DFT results

Cs₃NaHf₂O₆ in Ima2, no. 46 by DFT-r2SCAN -> theoretical E_g^dir 4.03 eV
NaLiSb₂Se₄ in R3̄m, no. 166 by DFT-r2SCAN -> formation energy per atom -0.71 eV/atom
Li₃Al₂Ge₃ in P6₃/mcm, no. 193 by DFT-r2SCAN -> magnetization M 0.00 Bohr magnetons per atom
CdGa₄Bi₄S in R3m, no. 160 by r2SCAN+rVV10, with independent particles -> film extinction coefficient at 193 nm 2.10, refractive index n of the film at 193 nm 0.96, thickness for OD 3 at 193 nm 54 nm
BeSnSb₂ in I4̄2d, no. 122 by r2SCAN+rVV10 -> frequency increase Δω of the highest Raman mode on a linear contraction of 1% 25.4 cm^-1
Y₂PtIn₈ in P4/mmm, no. 123 by Eliashberg theory (on r2SCAN's linear response, with PBEsol's spin-orbit correction) -> electron–phonon coupling constant times mean square phonon energy (r2SCAN, including any spin–orbit correction) 65 meV², logarithmic average phonon frequency ω_log in r2SCAN, including any spin-orbit correction 10.3 meV
ZrTi in Pmma by DFT-PBEsol -> magnetization M 0.00 Bohr magnetons per atom
YAsO₄ in P2₁/c, no. 14 by DFT-r2SCAN -> largest eigenvalue of κ_lat (r2SCAN, phonon BTE, T = 300 K) 3.35 W/m·K, ratio of lattice thermal conductivity to coefficient of linear thermal expansion at room temperature (r2SCAN) 0.47 MW/m